an isolated pair of neutral K and La atoms, lowest electronic state found, head-on collision, by centre-of-mass energy / scalar-relativistic ωB97M-V (remark: not checked against measurements) / distance of closest approach (at 1 eV): 2.461 Å / distance of closest approach (at 3 eV): 2.189 Å / distance of closest approach (at 10 eV): 1.853 Å / distance of closest approach (at 30 eV): 1.511 Å / distance of closest approach (at 100 eV): 1.157 Å / distance of closest approach (at 300 eV): 0.868 Å
isolated Sr⁰–Sr⁰ atom pair, head-on impact, CM-frame energies, lowest electronic state obtained / scalar-relativistic MP2 (remark: not checked against measurements) / distance of closest approach (at 1 eV): 3.270 Å / distance of closest approach (at 3 eV): 2.649 Å / distance of closest approach (at 10 eV): 1.964 Å / distance of closest approach (at 30 eV): 1.572 Å / distance of closest approach (at 100 eV): 1.205 Å / distance of closest approach (at 300 eV): 0.907 Å
an isolated pair of neutral Sb atoms, lowest electronic state found, head-on collision, by centre-of-mass energy / scalar-relativistic Hartree-Fock (remark: not checked against measurements) / distance of closest approach (at 1000 eV): 0.740 Å / distance of closest approach (at 3000 eV): 0.532 Å
isolated Mo⁰–Lu⁰ atom pair, head-on impact, CM-frame energies, lowest electronic state obtained / scalar-relativistic Hartree-Fock (remark: not checked against measurements) / distance of closest approach (at 3 eV): 2.114 Å / distance of closest approach (at 10 eV): 1.717 Å / distance of closest approach (at 30 eV): 1.445 Å / distance of closest approach (at 100 eV): 1.165 Å / distance of closest approach (at 300 eV): 0.933 Å / distance of closest approach (at 1000 eV): 0.700 Å
isolated Mo⁰–Te⁰ atom pair, head-on impact, CM-frame energies, lowest electronic state obtained / scalar-relativistic r²SCAN (remark: not checked against measurements) / distance of closest approach (at 1000 eV): 0.707 Å / distance of closest approach (at 3000 eV): 0.507 Å
isolated Ge⁰–Tc⁰ atom pair, head-on impact, CM-frame energies, lowest electronic state obtained / scalar-relativistic ωB97M-V (remark: not checked against measurements) / distance of closest approach (at 1 eV): 1.780 Å / distance of closest approach (at 3 eV): 1.705 Å / distance of closest approach (at 10 eV): 1.556 Å / distance of closest approach (at 30 eV): 1.354 Å / distance of closest approach (at 100 eV): 1.091 Å / distance of closest approach (at 300 eV): 0.849 Å
an isolated pair of neutral Ne and Ti atoms, lowest electronic state found, head-on collision, by centre-of-mass energy / scalar-relativistic Hartree-Fock (remark: not checked against measurements) / distance of closest approach (at 1 eV): 2.064 Å / distance of closest approach (at 3 eV): 1.688 Å / distance of closest approach (at 10 eV): 1.392 Å / distance of closest approach (at 30 eV): 1.126 Å / distance of closest approach (at 100 eV): 0.814 Å / distance of closest approach (at 300 eV): 0.590 Å
isolated Mn⁰–Zr⁰ atom pair, head-on impact, CM-frame energies, lowest electronic state obtained / scalar-relativistic ωB97M-V (remark: not checked against measurements) / distance of closest approach (at 1 eV): 1.768 Å / distance of closest approach (at 3 eV): 1.599 Å / distance of closest approach (at 10 eV): 1.400 Å / distance of closest approach (at 30 eV): 1.217 Å / distance of closest approach (at 100 eV): 0.995 Å / distance of closest approach (at 300 eV): 0.797 Å
isolated V⁰–Ir⁰ atom pair, head-on impact, CM-frame energies, lowest electronic state obtained / scalar-relativistic PBE0 (remark: not checked against measurements) / distance of closest approach (at 300 eV): 0.847 Å / distance of closest approach (at 1000 eV): 0.636 Å / distance of closest approach (at 3000 eV): 0.4565 Å
isolated P⁰–Mo⁰ atom pair, head-on impact, CM-frame energies, lowest electronic state obtained / scalar-relativistic r²SCAN (remark: not checked against measurements) / distance of closest approach (at 1 eV): 1.684 Å / distance of closest approach (at 3 eV): 1.620 Å / distance of closest approach (at 10 eV): 1.477 Å / distance of closest approach (at 30 eV): 1.278 Å / distance of closest approach (at 100 eV): 1.017 Å / distance of closest approach (at 300 eV): 0.774 Å
isolated Na⁰–Fe⁰ atom pair, head-on impact, CM-frame energies, lowest electronic state obtained / scalar-relativistic CCSD(T) (remark: not checked against measurements) / distance of closest approach (at 1 eV): 1.954 Å / distance of closest approach (at 3 eV): 1.693 Å / distance of closest approach (at 10 eV): 1.386 Å / distance of closest approach (at 30 eV): 1.124 Å / distance of closest approach (at 100 eV): 0.857 Å / distance of closest approach (at 300 eV): 0.615 Å
isolated Y⁰–La⁰ atom pair, head-on impact, CM-frame energies, lowest electronic state obtained / scalar-relativistic PBE0 (remark: not checked against measurements) / distance of closest approach (at 1000 eV): 0.704 Å / distance of closest approach (at 3000 eV): 0.504 Å
isolated V⁰–Cd⁰ atom pair, head-on impact, CM-frame energies, lowest electronic state obtained / scalar-relativistic Hartree-Fock (remark: not checked against measurements) / distance of closest approach (at 1000 eV): 0.605 Å / distance of closest approach (at 3000 eV): 0.4201 Å
isolated C⁰–Ni⁰ atom pair, head-on impact, CM-frame energies, lowest electronic state obtained / scalar-relativistic PBE0 (remark: not checked against measurements) / distance of closest approach (at 1000 eV): 0.3419 Å / distance of closest approach (at 3000 eV): 0.2119 Å
isolated Mn⁰–Ru⁰ atom pair, head-on impact, CM-frame energies, lowest electronic state obtained / scalar-relativistic MP2 (remark: not checked against measurements; less sure, as one determinant describes the pair poorly) / distance of closest approach (at 1000 eV): 0.598 Å
isolated Pd⁰–Ta⁰ atom pair, head-on impact, CM-frame energies, lowest electronic state obtained / scalar-relativistic CCSD(T) (remark: not checked against measurements; lacks spin-orbit coupling, which matters here) / distance of closest approach (at 1 eV): 1.800 Å / distance of closest approach (at 3 eV): 1.728 Å / distance of closest approach (at 10 eV): 1.587 Å / distance of closest approach (at 30 eV): 1.405 Å / distance of closest approach (at 100 eV): 1.169 Å
an isolated pair of neutral Se and Y atoms, lowest electronic state found, head-on collision, by centre-of-mass energy / scalar-relativistic PBE0 (remark: not checked against measurements) / distance of closest approach (at 1 eV): 1.844 Å / distance of closest approach (at 3 eV): 1.783 Å / distance of closest approach (at 10 eV): 1.641 Å / distance of closest approach (at 30 eV): 1.424 Å / distance of closest approach (at 100 eV): 1.128 Å / distance of closest approach (at 300 eV): 0.863 Å
isolated Ga⁰–Pd⁰ atom pair, head-on impact, CM-frame energies, lowest electronic state obtained / scalar-relativistic PBE0 (remark: not checked against measurements) / distance of closest approach (at 1000 eV): 0.621 Å / distance of closest approach (at 3000 eV): 0.4497 Å
an isolated pair of neutral Mn and Cu atoms, lowest electronic state found, head-on collision, by centre-of-mass energy / scalar-relativistic PBE0 (remark: not checked against measurements) / distance of closest approach (at 1000 eV): 0.523 Å / distance of closest approach (at 3000 eV): 0.3695 Å
isolated Se⁰–Zr⁰ atom pair, head-on impact, CM-frame energies, lowest electronic state obtained / scalar-relativistic ωB97M-V (remark: not checked against measurements) / distance of closest approach (at 1 eV): 1.795 Å / distance of closest approach (at 3 eV): 1.738 Å / distance of closest approach (at 10 eV): 1.608 Å / distance of closest approach (at 30 eV): 1.410 Å / distance of closest approach (at 100 eV): 1.127 Å / distance of closest approach (at 300 eV): 0.865 Å
isolated Se⁰–Cd⁰ atom pair, head-on impact, CM-frame energies, lowest electronic state obtained / scalar-relativistic r²SCAN (remark: not checked against measurements) / distance of closest approach (at 1000 eV): 0.653 Å / distance of closest approach (at 3000 eV): 0.4657 Å
isolated Br⁰–Ba⁰ atom pair, head-on impact, CM-frame energies, lowest electronic state obtained / scalar-relativistic CCSD(T) (remark: not checked against measurements) / distance of closest approach (at 1 eV): 2.123 Å / distance of closest approach (at 3 eV): 2.037 Å / distance of closest approach (at 10 eV): 1.845 Å / distance of closest approach (at 30 eV): 1.584 Å / distance of closest approach (at 100 eV): 1.251 Å / distance of closest approach (at 300 eV): 0.953 Å
isolated Na⁰–Rb⁰ atom pair, head-on impact, CM-frame energies, lowest electronic state obtained / scalar-relativistic PBE0 (remark: not checked against measurements) / distance of closest approach (at 1 eV): 2.297 Å / distance of closest approach (at 3 eV): 1.963 Å / distance of closest approach (at 10 eV): 1.602 Å / distance of closest approach (at 30 eV): 1.286 Å / distance of closest approach (at 100 eV): 0.942 Å / distance of closest approach (at 300 eV): 0.697 Å
isolated Sn⁰–Sn⁰ atom pair, head-on impact, CM-frame energies, lowest electronic state obtained / scalar-relativistic MP2 (remark: not checked against measurements) / distance of closest approach (at 1 eV): 2.027 Å / distance of closest approach (at 3 eV): 1.922 Å / distance of closest approach (at 10 eV): 1.731 Å / distance of closest approach (at 30 eV): 1.501 Å / distance of closest approach (at 100 eV): 1.232 Å / distance of closest approach (at 300 eV): 0.991 Å